First-principles data

HSE06+D3(BJ) run on C12H4I4Te2S4 in P-1 finished: calculated band gap = 1.28 eV